Ga$_4$AlN$_2$As$_3$ [R3m], -1% isotropic strain within the (0001) plane; DFT (LDA); D(E) averaged from about 0.2 eV below to about 0.2 eV above E$_F$: 0.074 states/eV per atom